crystal  system  functional  remark  result
fluorinated ZnO(10-10) in the wurtzite structure, 11.9×10¹⁴ F/cm²  ligand transfer F* + SiCl2(CH3)2 → Cl* + SiFCl(CH3)2, which hands Cl to a top Zn atom (originally bonded to 4 F and 1 O), surface area of 1.34 nm² per cell  HSE06-D3(BJ)//r2SCAN+rVV10  not checked against measurements; the surface is metastable, as it has a lower form  ΔE<sub>min</sub> of the bound states found relative to the separated reactants -1.68 eV; ΔE (most strongly bound state found → separated products) 0.66 eV
ZrF<sub>4</sub> (β polymorph), (100) surface  ligand transfer F* + Al(CH3)2(OCH3) → OCH3* + AlF(CH3)2, which hands OCH3 to a top Zr atom (originally bonded to 6 F), surface area of 1.54 nm² per cell  rev-vdW-DF2//r2SCAN+rVV10  not checked against measurements  ΔE<sub>min</sub> of the bound states found relative to the separated reactants -2.34 eV; ΔE (most strongly bound state found → separated products) 1.69 eV
fluorinated (0001)-oriented alpha-phase Al<sub>2</sub>O<sub>3</sub>, fluorine areal density 10.2×10¹⁴ cm⁻²  ligand transfer F* + Al(CH3)3 → CH3* + AlF(CH3)2, which hands CH3 to a top Al atom (originally bonded to 2 O and 2 F; already with 1 CH3 in place of as many F), surface area of 1.37 nm² per cell  HSE06-D3(BJ)//r2SCAN+rVV10  not checked against measurements; the starting surface has a lower form  ΔE<sub>min</sub> of the bound states found relative to the separated reactants -2.34 eV
fivefold site on the (100) surface of ScF<sub>3</sub>  ligand transfer F* + HI → I* + HF, which hands I to a top Sc atom (originally bonded to 5 F), surface area of 1.62 nm² per cell  HSE06-D3(BJ)//r2SCAN+rVV10  not checked against measurements  ΔE<sub>min</sub> of the bound states found relative to the separated reactants -1.37 eV; ΔE (most strongly bound state found → separated products) 1.27 eV
fivefold-coordinated site on the α-AlF<sub>3</sub> (01-12) surface  ligand transfer F* + NbCl5 → Cl* + NbFCl4, which hands Cl to a top Al atom (originally bonded to 5 F), surface area of 1.92 nm² per cell  rev-vdW-DF2//r2SCAN+rVV10  not checked against measurements  ΔE<sub>min</sub> of the bound states found relative to the separated reactants -1.70 eV
fluorinated β-Ga2O3(010), with 11.6 F per nm²  ligand transfer F* + B(NMe2)3 → NMe2* + BF(NMe2)2, which hands NMe2 to a top Ga atom (originally bonded to 3 F and 2 O), 1.37 nm² cell  rev-vdW-DF2//r2SCAN+rVV10  not checked against measurements; the surface is metastable, as it has a lower form  ΔE<sub>min</sub> of the bound states found relative to the separated reactants -1.98 eV; ΔE (most strongly bound state found → separated products) 0.82 eV
InF<sub>3</sub>(01-12) slab  ligand transfer F* + AlCl(CH3)2 → CH3* + AlFCl(CH3), which hands CH3 to a top In atom (originally bonded to 6 F), surface area of 1.17 nm² per cell  ωB97M-V//r2SCAN+rVV10  not checked against measurements  ΔE<sub>min</sub> of the bound states found relative to the separated reactants -3.04 eV; ΔE (most strongly bound state found → separated products) 2.70 eV
ZnF<sub>2</sub>(110) slab  ligand transfer F* + SiCl(CH3)3 → Cl* + SiF(CH3)3, which hands Cl to a top Zn atom (originally bonded to 5 F), surface area of 1.65 nm² per cell  r2SCAN+rVV10  not checked against measurements  ΔE<sub>min</sub> of the bound states found relative to the separated reactants -1.90 eV; ΔE (most strongly bound state found → separated products) 1.22 eV
fluorinated monoclinic HfO2(-111), with 18.3 F per nm²  ligand transfer F* + TiCl4 → Cl* + TiFCl3, which hands Cl to a top Hf atom (originally bonded to 5 F and 3 O; already with 2 Cl in place of as many F; already 2.8 Å from its original site), 1.31 nm² cell  rev-vdW-DF2//r2SCAN+rVV10  not checked against measurements; the starting surface has a lower form; the surface is metastable, as it has a lower form  ΔE<sub>min</sub> of the bound states found relative to the separated reactants -1.25 eV; ΔE (most strongly bound state found → separated products) 1.52 eV